{"formula": "tetragonal (P42/nmc) Hf0.25Zr0.75O2 doped with 6.25 at.% Si (cation basis)", "case": "σ = 0, single SQS configuration, Zr23Hf7Si2O64", "xc": "LDA", "remark": "the same calculation in r2SCAN+rVV10 missed its lab check", "mean static permittivity (at fixed strain)": 40.8, "lowest principal static permittivity (at fixed strain)": 21.4, "middle principal static permittivity (at fixed strain)": 39.8, "highest principal static permittivity (at fixed strain)": 61.3}
{"formula": "P21/c monoclinic phase of Hf0.5Zr0.5O2 with Sc dopants on 9.38% of cation sites and P co-dopants on 9.38%", "case": "σ = 0, single SQS configuration, Hf13Zr13Sc3P3O64", "xc": "r2SCAN+rVV10", "mean static permittivity (at fixed strain)": 17.9, "lowest principal static permittivity (at fixed strain)": 15.0, "middle principal static permittivity (at fixed strain)": 16.7, "highest principal static permittivity (at fixed strain)": 22.1}
{"formula": "monoclinic (P21/c) HfO2 where Y and Ge occupy 12.5% and 6.25% of the cation sites and compensating vacancies occupy 3.12% of the O sites", "case": "σ = 0, single SQS configuration, Hf26Y4Ge2O62", "xc": "r2SCAN", "mean static permittivity (at fixed strain)": 17.3, "lowest principal static permittivity (at fixed strain)": 14.8, "middle principal static permittivity (at fixed strain)": 17.8, "highest principal static permittivity (at fixed strain)": 19.3}
{"formula": "tetragonal (P42/nmc) Hf0.5Zr0.5O2 co-doped with 12.5 at.% Sc and 6.25 at.% Mo (cation basis)", "case": "σ = 0, single SQS configuration, Hf13Zr13Sc4Mo2O64", "xc": "PBEsol", "remark": "the same calculation in r2SCAN+rVV10 missed its lab check; the tetragonal cell is distorted, and is tetragonal only on average", "mean static permittivity (at fixed strain)": 40.7, "lowest principal static permittivity (at fixed strain)": 24.3, "middle principal static permittivity (at fixed strain)": 41.9, "highest principal static permittivity (at fixed strain)": 55.8}
{"formula": "P21/c monoclinic phase of HfO2 with Y dopants on 6.25% of cation sites and V co-dopants on 6.25%", "case": "σ = 0, single SQS configuration, Hf28Y2V2O64", "xc": "r2SCAN", "mean static permittivity (at fixed strain)": 20.1, "lowest principal static permittivity (at fixed strain)": 15.4, "middle principal static permittivity (at fixed strain)": 21.3, "highest principal static permittivity (at fixed strain)": 23.5}
{"formula": "polar orthorhombic (Pca21) ZrO2 with Sc on 3.12% of the cation sites and H on 1.56% of the anion sites", "case": "stress-free, one quasi-random Zr31ScO63H cell", "xc": "PBEsol", "mean static permittivity (at fixed strain)": 26.0, "static permittivity along the long axis a (at fixed strain)": 22.3, "static permittivity along b (at fixed strain)": 28.2, "static permittivity along the polar axis c (at fixed strain)": 27.4}
{"formula": "t-phase Hf0.25Zr0.75O2 (P42/nmc) with 3.12% Mg (cation-site basis) and 1.56% compensating O vacancies (O-site basis)", "case": "σ = 0, single SQS configuration, Zr24Hf7MgO63", "xc": "PBEsol", "remark": "the same calculation in r2SCAN+rVV10 missed its lab check", "mean static permittivity (at fixed strain)": 55.9, "lowest principal static permittivity (at fixed strain)": 20.3, "middle principal static permittivity (at fixed strain)": 71.3, "highest principal static permittivity (at fixed strain)": 76.0}
{"formula": "rutile TiO2 with 4 Ti replaced by V, plus 1 Ti vacancy, per 12 formula units", "case": "lowest-energy configuration found, relaxed to zero stress, space group P1, ideal rutile axes with a ≤ b, single domain at 0 K and constant strain", "xc": "PBEsol", "remark": "the same calculation in r2SCAN+rVV10 missed its lab check; the cell is polar, so this may be a frozen ferroelectric's response; undoped rutile TiO2 comes out much too soft", "mean static permittivity": 107, "static permittivity along a": 83.2, "static permittivity along b": 97.7, "static permittivity along c": 140}
{"formula": "coherent periodic TiO2/SiO2 multilayer in the anatase structure with (100)-oriented layers", "case": "3 and 1 cation planes in turn, stress-free, space group Pmma, the ideal anatase cell's axes, single domain at 0 K and fixed strain", "xc": "LDA", "remark": "the same calculation in r2SCAN+rVV10 missed its lab check", "mean static permittivity": 28.2, "static permittivity normal to the layers": 29.4, "static permittivity along a": 29.4, "static permittivity along b": 35.2, "static permittivity along c": 20.1}
{"formula": "vacancy-compensated P21/c ZrO2 with 12.5 cation% Al and 3.12% of the O sites empty (dopants filling adjacent cation layers in sequence, layer normal along c of the polar phase)", "case": "Zr28Al4O62 periodic cell, no epitaxial constraint, relaxed lattice", "xc": "PBEsol", "mean static permittivity (at fixed strain)": 19.6, "lowest principal static permittivity (at fixed strain)": 16.8, "middle principal static permittivity (at fixed strain)": 19.4, "highest principal static permittivity (at fixed strain)": 22.6}
{"formula": "monoclinic (P21/c) HfO2 with Y on 9.38% of the cation sites and V on 9.38% of the cation sites", "case": "stress-free, one quasi-random Hf26Y3V3O64 cell", "xc": "LDA", "mean static permittivity (at fixed strain)": 22.6, "lowest principal static permittivity (at fixed strain)": 17.5, "middle principal static permittivity (at fixed strain)": 24.3, "highest principal static permittivity (at fixed strain)": 25.9}
{"formula": "(Zn + Ta)-doped rutile TiO2 (12-f.u. cell, Ti sites substituted with 2 Zn and 4 Ta)", "case": "lowest arrangement found, stress-free, space group Cmmm, the ideal rutile cell's axes a ≤ b, single domain at 0 K and fixed strain", "xc": "r2SCAN+rVV10 with PBEsol's Born charges and ε∞", "remark": "this method missed its lab check; undoped rutile TiO2 comes out much too soft", "mean static permittivity": 117, "static permittivity along a": 133, "static permittivity along b": 133, "static permittivity along c": 85.7}
{"formula": "Ga-substituted BaZrO3 perovskite (2 Ga replacing Zr, 1 O vacancy, 8-f.u. cell)", "case": "lowest-total-energy arrangement found, relaxed lattice and positions, Amm2, c ≥ b ≥ a pseudocubic, uniform single domain at 0 K, cell held fixed", "xc": "r2SCAN+rVV10 with PBEsol's Born charges and ε∞", "remark": "this method missed its lab check; its symmetry isn't settled", "mean static permittivity": 39.1, "static permittivity along a": 37.3, "static permittivity along b": 37.3, "static permittivity along c": 42.6}
{"formula": "cation–anion codoped Pca2₁ HfO2 (Y on 3.12% of cation sites, H on 1.56% of anion sites)", "case": "σ = 0, single SQS configuration, Hf31YO63H", "xc": "r2SCAN", "mean static permittivity (at fixed strain)": 21.5, "static permittivity along the long axis a (at fixed strain)": 19.0, "static permittivity along b (at fixed strain)": 23.3, "static permittivity along the polar axis c (at fixed strain)": 22.3}
{"formula": "rutile cell of 16 TiO2 formula units with 1 Ti replaced with Dy and 1 H inserted interstitially", "case": "lowest-energy configuration found, relaxed to zero stress, space group P1, ideal rutile axes with a ≤ b, single domain at 0 K and constant strain", "xc": "LDA", "remark": "the same calculation in r2SCAN+rVV10 missed its lab check; the rutile cell can't hold a distortion that may lower it; the cell is polar, so this may be a frozen ferroelectric's response; undoped rutile TiO2 comes out much too soft", "mean static permittivity": 171, "static permittivity along a": 125, "static permittivity along b": 150, "static permittivity along c": 238}
{"formula": "cation–anion codoped Pca2₁ ZrO2 (La on 3.12% of cation sites, H on 1.56% of anion sites)", "case": "σ = 0, single SQS configuration, Zr31LaO63H", "xc": "r2SCAN", "mean static permittivity (at fixed strain)": 26.0, "static permittivity along the long axis a (at fixed strain)": 21.9, "static permittivity along b (at fixed strain)": 28.0, "static permittivity along the polar axis c (at fixed strain)": 28.0}
{"formula": "a (110) superlattice of rock-salt MgO and ZnO", "case": "1 and 1 cation planes in turn, stress-free, space group P4/mmm, pseudocubic axes a ≤ b, single domain at 0 K and fixed strain", "xc": "PBEsol", "remark": "not checked against measurements; r2SCAN+rVV10 misses the rise in permittivity seen in real (Be,Mg)O films", "mean static permittivity": 16.4, "static permittivity normal to the layers": 16.6, "static permittivity along a": 16.6, "static permittivity along b": 16.6, "static permittivity along c": 15.9}
{"formula": "Ce-substituted perovskite BaTiO3 (1 Ce on Ti sites per 8 formula units)", "case": "zero-stress R3m structure, apc ≤ bpc ≤ cpc, single domain, fixed strain, T = 0 K", "xc": "PBEsol", "remark": "the same calculation in r2SCAN+rVV10 missed its lab check; the cell is polar, so this may be a frozen ferroelectric's response", "mean static permittivity": 33.9, "static permittivity along a": 33.9, "static permittivity along b": 33.9, "static permittivity along c": 33.9}
{"formula": "monoclinic (P21/c) HfO2 where Al and Y occupy 3.12% and 3.12% of the cation sites and compensating vacancies occupy 1.56% of the O sites", "case": "σ = 0, single SQS configuration, Hf30AlYO63", "xc": "PBEsol", "mean static permittivity (at fixed strain)": 18.5, "lowest principal static permittivity (at fixed strain)": 15.7, "middle principal static permittivity (at fixed strain)": 19.6, "highest principal static permittivity (at fixed strain)": 20.3}
{"formula": "monoclinic (P21/c) Hf0.5Zr0.5O2 with Sc on 9.38% of the cation sites and V on 9.38% of the cation sites", "case": "stress-free, one quasi-random Hf13Zr13Sc3V3O64 cell", "xc": "r2SCAN+rVV10", "mean static permittivity (at fixed strain)": 22.2, "lowest principal static permittivity (at fixed strain)": 16.9, "middle principal static permittivity (at fixed strain)": 23.6, "highest principal static permittivity (at fixed strain)": 26.0}
{"formula": "SrTiO3 (perovskite, 8 f.u. cell, 2 Na in place of Sr, 2 Nb in place of Ti)", "case": "one quasi-random cell, stress-free, space group Cm, pseudocubic axes a ≤ b ≤ c, single domain at 0 K and fixed strain", "xc": "LDA", "remark": "the same calculation in r2SCAN+rVV10 missed its lab check; a very soft mode makes the permittivity uncertain along one axis; functionals give different space groups; the cell is polar, so this may be a frozen ferroelectric's response; omits the quantum motion that keeps real SrTiO3 non-polar", "mean static permittivity": 166, "static permittivity along a": 112, "static permittivity along b": 192, "static permittivity along c": 192}
{"formula": "a (101) superlattice of rutile TiO2 and ZrO2", "case": "3 and 1 cation planes in turn, stress-free, space group P21/c, the ideal rutile cell's axes, single domain at 0 K and fixed strain", "xc": "PBEsol", "remark": "the same calculation in r2SCAN+rVV10 missed its lab check; the rutile cell can't hold a distortion that may lower it; a very soft mode makes the permittivity uncertain normal to the layers; undoped rutile TiO2 comes out much too soft", "mean static permittivity": 710, "static permittivity normal to the layers": 252, "static permittivity along a": 670, "static permittivity along b": 570, "static permittivity along c": 900}
{"formula": "polar orthorhombic (Pca21) HfO2 with Sc on 3.12% of the cation sites and P on 3.12% of the cation sites", "case": "stress-free, one quasi-random Hf30ScPO64 cell", "xc": "PBEsol", "mean static permittivity (at fixed strain)": 22.7, "static permittivity along the long axis a (at fixed strain)": 20.0, "static permittivity along b (at fixed strain)": 24.2, "static permittivity along the polar axis c (at fixed strain)": 23.9}
{"formula": "tetragonal (P42/nmc) Hf0.5Zr0.5O2 co-doped with 6.25 at.% Y and 6.25 at.% P (cation basis)", "case": "σ = 0, single SQS configuration, Hf14Zr14Y2P2O64", "xc": "r2SCAN", "remark": "the same calculation in r2SCAN+rVV10 missed its lab check; the tetragonal cell is distorted, and is tetragonal only on average; linear only in small fields", "mean static permittivity (at fixed strain)": 35.8, "lowest principal static permittivity (at fixed strain)": 23.4, "middle principal static permittivity (at fixed strain)": 38.2, "highest principal static permittivity (at fixed strain)": 45.8}